## tetragonal ScZr<sub>3</sub>Cu<sub>4</sub> [P4/mmm]
r2SCAN meta-GGA results
density of electronic states g(E) within roughly 0.2 eV on either side of the Fermi level: 1.131 states/eV per atom

## LaScCu4 [Cmmm], point defect Ni(Cu), 1 in 16
N12 results
density of electronic states g(E) within roughly 0.4 eV on either side of the Fermi level: 0.752 states/eV per atom

## trigonal NbW<sub>4</sub>Mo [P3m1], (11-20) surface, 6.7 Å film
HSE06 hybrid DFT results
calculated bandgap: 0.00 eV

## hexagonal VW<sub>2</sub>CN<sub>2</sub> [P-6m2], (11-20) surface, 7.1 Å film
r2SCAN meta-GGA results
density of electronic states g(E) within roughly 0.2 eV on either side of the Fermi level: 0.502 states/eV per atom

## rhombohedral LaPdRh<sub>3</sub>Hg [R3m]
PBEsol+SOC results
remark: doubtful: it includes the strain energy of another functional's geometry
excess enthalpy over a mechanical mixture of F-43m LaPd<sub>4</sub>Hg and F-43m LaRh<sub>4</sub>Hg: 26.74 meV per atom

## monoclinic Sc<sub>3</sub>Bi<sub>2</sub>Se [C2/m], neutral v<sub>Se</sub> center, 36-atom cell, from the pure elements
r2SCAN meta-GGA results
E<sub>form</sub>: 4.67 eV

## Ba4Au3, (10-11) film, about 9 Å thick
HSE06 hybrid DFT results
density of electronic states g(E) within roughly 0.2 eV on either side of the Fermi level: 0.816 states/eV per atom

## trigonal Ti<sub>5</sub>NbAl<sub>2</sub>C<sub>4</sub> [P3m1], neutral v<sub>Nb</sub> center, 48-atom cell
DFT (PBEsol) results
density of electronic states g(E) within roughly 0.4 eV on either side of the Fermi level: 0.367 states/eV per atom

## MoSeTe [Pnnm], sheet, 1 layer
rVV10 results
electron affinity χ: 3.93 eV

## zeta′-Au<sub>5</sub>Sn
optB86b-vdW results
density of electronic states g(E) within roughly 0.4 eV on either side of the Fermi level: 0.269 states/eV per atom

## Tl3AsSeS2 [Cm]
PET-OMAD-S (machine-learned potential) results
Hill-averaged shear modulus G<sub>H</sub>: 9.65 GPa
Young's modulus E in the Hill approximation: 25.65 GPa
highest Γ-point phonon frequency of the simulation cell: 342.2 1/cm
ν<sub>H</sub>: 0.329
polycrystalline longitudinal sound velocity: 2.253 km/s
polycrystalline shear wave velocity: 1.138 km/s

## monoclinic Ca<sub>2</sub>Pt<sub>2</sub>In [C2/c]
BEEF-vdW results
density of electronic states g(E) within roughly 0.4 eV on either side of the Fermi level: 0.393 states/eV per atom

## hexagonal CaMgAl [P-62m]
HSE03 results
remark: doubtful
density of electronic states g(E) within roughly 0.2 eV on either side of the Fermi level: 0.494 states/eV per atom

## trigonal SnTe<sub>2</sub> (tin ditelluride) [P-3m1], neutral Te<sub>i</sub> center, 27-atom cell
MS0 results
remark: doubtful: the cell, or its vacuum, may be too small for this result
density of electronic states g(E) within roughly 0.4 eV on either side of the Fermi level: 0.519 states/eV per atom

## monoclinic Hf<sub>2</sub>Zr<sub>2</sub>Nb<sub>3</sub>N<sub>7</sub> [C2/m], (001) surface, 14.0 Å film
HSE06 hybrid DFT results
WF: 2.49 eV

## trigonal HfZrN [P3m1], (11-20) surface, 8.1 Å film
r2SCAN meta-GGA results
density of electronic states g(E) within roughly 0.2 eV on either side of the Fermi level: 0.633 states/eV per atom